First-principles data

The (101) surface of Sc4TiIr5 in P4/mmm (12.2 Å film) was studied in r2SCAN+D3(BJ), where its E_vac − EF equals 3.58 eV. A (110)-oriented surface of tetragonal Fe₈Ga in I4/mmm, No. 139 (6.0-Å-thick slab) was studied in r2SCAN, where its E_vac − EF equals 4.71 eV.